DFT results

RbTl3I4 (Pm-3m) | r2SCAN+rVV10 | phonon-screened binding energy E_b of the lowest-energy exciton 0.0499 eV | radius a_X of the lowest-lying exciton (lattice polarisation included) 15.9 Å | upper phonon energy cutoff capturing nine-tenths of the lattice contribution to screening 14 meV | relative reduction in the lowest exciton's binding energy due to phonon screening 51 % | ratio of direct exciton binding energy to highest polar phonon energy 3.56
orthorhombic KH2PO4 (Fdd2) | DFT-r2SCAN | ε_elec from r2SCAN 2.28; vs expt.: KH2PO4 (I-42d): electronic permittivity = 2.16 (single crystal, at 500 nm, along c, square of index near 500 nm, not long-wavelength limit)
orthorhombic Zn3Cu (Pnma) | PBEsol, quasi-harmonic to first order | orientationally averaged linear TEC α at T = 300 K (GGA-PBEsol) 20.7 ppm/°C | Grüneisen γ (PBEsol, 300 K) 2.22 | thermal pressure coefficient αK_T at 300 K (PBEsol) 6.79 MPa/K
rhombohedral SnPtS (R3) | r2SCAN with independent particles and vdW-DF3-opt2's gap | IPA optical dielectric constant 18.83 | polarization anisotropy of the absorption onset 0.00 eV